| Compound | Space group | System | Method | Remark | top zone-centre optical mode [1/cm] |
|---|---|---|---|---|---|
| ordered BaS$_{0.5}$Te$_{0.5}$ | P4/mmm | - | HSE06 hybrid DFT | without LO-TO splitting | 133 |
| PdPt$_{2}$Bi$_{2}$ | R$\bar{3}$m | (0001) in-plane biaxial strain of -1% | HSE06 hybrid DFT | without LO-TO splitting | 158 |
| NaAgTe | P6$_{3}$/mmc | - | DFT (PBEsol) | without LO-TO splitting | 172 |
| Ti$_{5}$Pd | Cmmm | +3% uniaxial strain parallel to [100] | MACE-MPA-0 (machine-learned potential) | without LO-TO splitting | 210 |
| ZrIrCu | Cmcm | - | optB88-vdW | without LO-TO splitting | 230 |
| Sr3In2As4 | C2/m | - | PET-OMAD-S (machine-learned potential) | without LO-TO splitting | 293 |
| AgIn$_{2}$AsS$_{2}$ | I$\bar{4}$m2 | - | MACE-MPA-0 (machine-learned potential) | without LO-TO splitting | 272 |
| NaAgYInI$_{6}$ | R3 | (0001) in-plane biaxial strain of +1% | HSE06 hybrid DFT | without LO-TO splitting | 155 |
| Ba$_{3}$NF$_{3}$ | P2$_{1}$/m | - | DFT (PBEsol) | without LO-TO splitting | 374 |
| LiPtH | P4/mmm | - | DFT (PBEsol) | without LO-TO splitting | 963 |
| ordered Mg$_{0.5}$Zn$_{0.5}$O | R3m | under 2.5 GPa pressure | DFT (PBEsol) | without LO-TO splitting | 556 |
| MnRh$_{2}$Ga | Fm$\bar{3}$m | -1.5% uniaxial strain parallel to [001] | HSE06 hybrid DFT | without LO-TO splitting | 251 |
| Ba₂IrO₆Zn | Fm-3m, no. 225 | +2% biaxial strain in the (001) plane | DFT (PBEsol) | not the ground state; without LO-TO splitting | 723 |
| WRu3Al2 | P4/mmm | - | PET-OMat-S (machine-learned potential) | without LO-TO splitting | 358 |
| MnV$_{3}$P$_{2}$ | I4mm | - | r2SCAN meta-GGA | without LO-TO splitting | 423 |
| AcHgO$_{6}$I | P312 | - | r2SCAN+D3(BJ) | without LO-TO splitting | 714 |
| HfRhAu2 | P4/mmm | - | HISS | without LO-TO splitting | 184 |
| Al$_{4}$NAs$_{2}$Sb | I$\bar{4}$ | same cell size and shape as Ga$_{4}$NAs$_{2}$Sb | DFT (PBEsol) | without LO-TO splitting | 542 |
| NbRh$_{2}$Al$_{3}$ | P4/mmm | (001) in-plane biaxial strain of +2% | DFT-LDA | without LO-TO splitting | 392 |
| Ca$_{2}$GeSiN$_{4}$ | I$\bar{4}$ | - | DFT (PBEsol) | without LO-TO splitting | 828 |
| V5W4 | P-3m1 | - | PET-MAD-S 1.6 (machine-learned potential) | without LO-TO splitting | 261 |
| ordered ZrIn$_{0.5}$Al$_{0.5}$ | P4/mmm | (100) in-plane biaxial strain of -1% | r2SCAN meta-GGA | without LO-TO splitting | 314 |
| HgPbF$_{6}$ | R$\bar{3}$ | - | DFT (PBEsol) | without LO-TO splitting | 493 |
| half-Heusler MnCoTe | - | +3% uniaxial deformation along [111], cell otherwise fixed | DFT (PBEsol) | without LO-TO splitting | 242 |